aq. Br2 oxidation of Cd(OH)(H2O)2-TeH (Cd-Te bond, CdTe cluster model), stepwise oxidation mechanism, 3 additional explicit waters, etchant concentration 1 mol/L / r²SCAN-D4/SMD//B3LYP-D4 (remark: this method missed its lab check; a structure keeps a stray imaginary mode; includes the metal's uptake of water; the metal may hold too few waters) / complexation free energy at 25 °C (reactant complex minus separated reactants): -5.6 kJ mol⁻¹ / free energy of the first intermediate with respect to the isolated reactants, bond intact and no new non-aqua group on the metal, 25 °C: -110.5 kJ mol⁻¹ / Gibbs energy of the second intermediate relative to the separated reactants, with the bond intact and no new group other than water on the metal after the oxidant has split, 25 °C: -129.0 kJ mol⁻¹ / Gibbs energy of the third intermediate relative to the separated reactants (with the bond whole and no new group other than water on the metal after the oxidant has split, 25 °C): -179.5 kJ/mol / Gibbs energy ΔG of the post-reactive complex relative to the reactants at infinite separation (25 °C): -198.8 kJ mol⁻¹
the aqueous oxidation of the Si-Si bond of SiH-Si at a corner of a ten-atom cage cut from silicon and capped with H, as on a (111) face (a cluster model of silicon) by ClO⁻, 3 further explicit waters, etchant at 1 mol/L, multistep oxidation / LC-ωPBE-D3(BJ)/SMD//B3LYP-D4 (remark: this method missed its lab check) / complexation free energy at 25 °C (reactant complex minus separated reactants): 28.9 kJ mol⁻¹ / G(TS1) − G(separated reactants) for Si–O formation at 25 °C: 54.0 kJ mol⁻¹ / Gibbs energy of the uncleaved intermediate referenced to infinitely separated reactants at 25 °C: 53.0 kJ mol⁻¹ / Gibbs energy of the second transition state relative to the separated reactants (Si-O forms, Si-Si breaks and O-Cl breaks, 25 °C): 89.7 kJ/mol / Gibbs energy ΔG of the post-reactive complex relative to the reactants at infinite separation (25 °C): -399.8 kJ mol⁻¹
Ge-Ge bond cleavage in Ge(GeH3)(OH)2-GeH3 (a cluster model of germanium) by OH⁻ in aqueous solution, with 6 extra explicit water molecules and 1 M etchant, via an associative route / PBE0-D3(BJ)/SMD//B3LYP-D4 (remark: this method missed its lab check) / complexation free energy at 25 °C (reactant complex minus separated reactants): -2.9 kJ mol⁻¹ / relative Gibbs energy of TS1 (Ge-O bond forming and H transfer, 25 °C, separated reactants taken as zero): 32.3 kJ mol⁻¹ / relative Gibbs energy of intermediate 1 (adduct, 25 °C, separated reactants = 0): 19.7 kJ mol⁻¹ / Gibbs free energy of TS2 (Ge–Ge bond cleavage) relative to the separated reactants at 25 °C: 57.2 kJ mol⁻¹ / G_rel of intermediate 2 after bond scission and attachment of a new group to the center (25 °C, reference: separated reactants): 48.0 kJ mol⁻¹ / Gibbs energy ΔG of transition state 3 (hydrogen transfer step) with respect to infinitely separated reactants at 25 °C: 62.7 kJ mol⁻¹
the aqueous cleavage of the Si-Si bond of Si(SiH3)3-SiH3 (a cluster model of silicon) by F⁻ with NH4⁺, 3 further explicit waters, etchant at 1 mol/L, its parts already together, direct path with no adduct / PBE0-D3(BJ)/SMD//B3LYP-D4 (remark: this method missed its lab check) / complexation free energy at 25 °C (reactant complex minus separated reactants): 29.9 kJ mol⁻¹ / free energy at 25 °C of the bond-cleaved intermediate with a new group on the centre, relative to the isolated reactants: 125.4 kJ mol⁻¹ / TS2 free energy referenced to the free reactants (H-transfer step, T = 25 °C): 138.2 kJ mol⁻¹ / Gibbs energy ΔG of the post-reactive complex relative to the reactants at infinite separation (25 °C): 36.0 kJ mol⁻¹